Computed values

An atomic Cl adsorbate on the (110)-oriented surface of W in #229 (stepped (5 4 -1) surface without reconstruction, 11.6 Å terraces, step edges parallel to [1-11], Cl atoms 8.2 Å apart along the step, each bound at the step to 2 terrace and 1 step-bottom W atoms) was studied in GGA-PBEsol (remark: not checked against measurements; on a coarse k-mesh; may be a saddle), where its relative energy (lowest-energy step site set to zero) equals 0.85 eV.